{"compound": "gas-phase ion-pair formation e⁻ + YCp2(SiH3) → YCp2⁺ + SiH3⁻ + e⁻", "method": "ωB97M-V//ωB97X-D3(BJ)", "remark": "not checked against measurements", "minimum energy thermochemically required for the reaction at 0 K [eV]": 6.15}
{"compound": "gas-phase dissociative ionization e⁻ + Ti(OMe)4(AsH3) → Ti(OMe)3(AsH3)⁺ + OCH3 + 2 e⁻", "method": "ωB97M-V//ωB97X-D3(BJ)", "remark": "not checked against measurements", "minimum energy thermochemically required for the reaction at 0 K [eV]": 9.31}
{"compound": "gas-phase dissociative ionization e⁻ + GeCl2(NMe3) → GeCl2 + NMe3⁺ + 2 e⁻", "method": "CCSD(T)//ωB97X-D3(BJ)", "remark": "not checked against measurements", "minimum energy thermochemically required for the reaction at 0 K [eV]": 9.04}
{"compound": "the gas-phase dissociative ionization e⁻ + Co(MeCp)(C4H6) → Co(C4H6) + MeCp⁺ + 2 e⁻", "system": "ligand: butadiene", "method": "B2GP-PLYP-D3(BJ)//ωB97X-D3(BJ)", "remark": "not checked against measurements; the double hybrid and the other functionals disagree; a ground state's spin is unsure", "minimum energy thermochemically required for the reaction at 0 K [eV]": 13.35}